{"compound": "GaN", "space_group": "P6_3mc", "system": "ordered alloy with Si substituting for 1 of 8 Ga atoms, WZ structure, P3m1 Ga7SiN8 cell, charge state q = 0, tension ∥ [0001], other σij = 0", "method": "r2SCAN", "Ga-N bond length (most elongated bond of this type) under a tensile strain of 11.9% [Å]": 2.394, "Ga-N bond length (most elongated bond of this type) under a tensile strain of 12.5% [Å]": 2.439, "Ga-N bond length (most elongated bond of this type) under a tensile strain of 13.1% [Å]": 2.490, "Ga-N bond length (most elongated bond of this type) under a tensile strain of 13.8% [Å]": 2.550, "Ga-N bond length (most elongated bond of this type) under a tensile strain of 15% [Å]": 2.669}